Bi13O20 (space group I23) was studied in r2SCAN meta-GGA, where its E_form equals -1.25 eV atom⁻¹. Ga3Hf6N4Na2 (space group P3m1) was studied in r2SCAN+rVV10, where its E_form equals -1.14 eV atom⁻¹. Ag3CdNa8 (space group P422) was studied in DFT (PBEsol), where its E_form equals -0.01 eV atom⁻¹. Ca4La8Te15 (space group R3m) (without spin polarization) was studied in r2SCAN+rVV10, where its E_form equals -1.71 eV atom⁻¹. Within r2SCAN meta-GGA, Mo3NiPt2 (space group Pmmn) is found to have an E_form of -0.23 eV atom⁻¹. RbNbTeO6 (space group Imma) was studied in r2SCAN+rVV10, where its E_form equals -2.11 eV atom⁻¹. Within r2SCAN+rVV10, Na3Nb2O4 (space group P-3m1) is found to have an E_form of -2.15 eV atom⁻¹. Within r2SCAN meta-GGA, IrLa2O4 (space group I4/mmm) is found to have an E_form of -2.74 eV atom⁻¹. B2BaGeO6 (space group R-3) was studied in r2SCAN+rVV10, where its E_form equals -2.62 eV atom⁻¹. Bi2CdGeS6 (space group Pmn21) was studied in r2SCAN+rVV10, where its E_form equals -0.47 eV atom⁻¹. K7Mo3O13 (space group P-1) was studied in r2SCAN+U, where its E_form equals -2.07 eV atom⁻¹. Within r2SCAN meta-GGA, Ni3Sb4Zr3 (space group I-43d) is found to have an E_form of -0.72 eV atom⁻¹. Within r2SCAN meta-GGA, N31Zr24 (space group R3) is found to have an E_form of -1.73 eV atom⁻¹. Within r2SCAN meta-GGA, Sr2Pb5Cu2S8 (space group Cccm) is found to have an E_form of -0.97 eV atom⁻¹. Within r2SCAN meta-GGA, BiN2Y3 (space group I4/mmm) is found to have an E_form of -1.57 eV atom⁻¹. Cr4La3O12Sr (space group Cm) was studied in r2SCAN meta-GGA, where its E_form equals -3.06 eV atom⁻¹.